* hydroxyl-covered monoclinic HfO2(-111) with OH densities of 2.3 nm⁻² (terminal) and 2.3 nm⁻² (bridging), surface Hf atom (bonded to 7 O; 1.8 Å below the adsorbate-free surface's top heavy atom) beside intact adsorbed TaCl5, θ = 0.76 nm⁻²: r2SCAN+rVV10 (remark: a bond of the surface opens) smallest bond length d(Hf–O) 2.05 Å, length of the longest hafnium–oxygen bond 2.26 Å